Simulation summary

formula & symmetry & system & theory & remark & electron effective mass [electron masses] \\
\hline
Sc$_{2}$GeHfO$_{7}$ & Cm & biaxially strained by +1% in the (001) plane & revTPSS & doubtful & 1.52 \\
Ga4InP4As & R3m & - & DFT-r2SCAN & - & 0.17 \\
PbHg$_{2}$SeTe$_{2}$ & Imm2 & - & DFT-r2SCAN & - & 0.22 \\
BeSeO$_{4}$ (beryllium selenate) & I$\bar{4}$ & - & DFT-r2SCAN & - & 0.73 \\
Y2Bi2Se3Te3 & Cm & -3% biaxial strain in the (100) plane & r2SCAN+D3(BJ) & doubtful & 0.66 \\
ScBN2 & P3m1 & - & DFT-r2SCAN & doubtful & 0.82 \\
LuMgAlC2 & P-4m2 & - & optB88-vdW & - & 0.29 \\
MgSnO$_{3}$ (magnesium metastannate) & Pnma & - & PBE+D3 & - & 0.26 \\
ScTaO$_{4}$ (scandium tantalate) & I$\bar{4}$m2 & +3% [100] uniaxial strain & GLLB-SC & - & 0.66 \\
SnPbO$_{2}$ & Cm & - & rev-vdW-DF2 & - & 0.33 \\
Tl$_{2}$SnCl$_{6}$ (thallium hexachlorostannate) & Fm$\bar{3}$m & at 1 GPa & DFT-PBEsol & - & 0.38 \\
InGaSeTe & - & two-dimensional crystal, -1.2% in-plane biaxial strain & DFT-PBEsol & - & 0.14 \\
W2Mo2S3Se5 & Cm & +2% biaxial strain in the (100) plane & GFN1-xTB (tight binding) & - & 0.72 \\
CuAu-ordered AlInAs$_{2}$ & P$\bar{4}$m2 & +1.6% uniaxial deformation along [110], cell otherwise fixed & PBEsol+D3 & - & 0.05 \\
PbTi2SnO6 & Fm-3m & - & DFT (LDA) & doubtful & 0.64 \\
Sn$_{2}$ZrSiO$_{6}$ & Amm2 & keeping the Ge$_{2}$ZrSiO$_{6}$ lattice & DFT-r2SCAN & - & 0.41 \\
LuInScAlO$_{6}$ & R3 & - & mBJ & - & 0.54 \\
Li$_{4}$NH (lithium nitride hydride) & I4$_{1}$/a & - & revPBE+D3(BJ) & - & 0.62 \\
HfSi$_{5}$N$_{8}$ & R$\bar{3}$m & - & DFT-r2SCAN & - & 0.47 \\
matlockite-type BaFCl & P4/nmm & - & DFT-PBE & - & 0.57 \\
Ba$_{2}$TiSnO$_{6}$ & Pmm2 & biaxially strained by +0.5% in the (010) plane & DFT-PBEsol & - & 0.37 \\
ZrPtS4 & P2/m & - & vdW-DF2 & - & 0.45 \\
chalcopyrite magnesium silicon phosphide & I$\bar{4}$2d & +0.8% [001] uniaxial strain & DFT-PBEsol & - & 0.35 \\
Sc$_{3}$InN$_{4}$ & P2$_{1}$/m & - & DFT-r2SCAN & - & 0.46 \\
Ga$_{2}$AlN$_{3}$ & Cm & +1.5% [100] uniaxial strain & DFT-PBE & - & 0.20 \\
MoWO6 & P4mm & -3.6% uniaxial strain along [110] & GLLB-SC & doubtful: the cells may differ in a second way, such as a distortion that only some of them made, so their differences needn't come from the stated change & 0.39 \\
ScInN$_{2}$ & P$\bar{3}$m1 & - & DFT-PBE & - & 0.40 \\
Sr$_{2}$Ca$_{2}$Sb$_{2}$O & Imm2 & - & DFT-PBEsol & - & 0.20 \\
CsKPb$_{2}$Cl$_{6}$ & P4/mmm & - & DFT-PBEsol & - & 0.26 \\
trigonal ordered WS0.5Se0.5Te & P3m1, No. 156 & biaxial ε∥ = -1.5%, (0001) plane & rev-vdW-DF2 & - & 0.52 \\
Hf$_{2}$ZrTiO$_{8}$ & I$\bar{4}$ & biaxially strained by +2.4% in the (100) plane & r2SCAN+D3(BJ) & doubtful & 2.51 \\
Ba$_{2}$H$_{3}$NO$_{6}$ & P$\bar{6}$2m & +2% [0001] uniaxial strain & PBE+D4 & - & 4.09 \\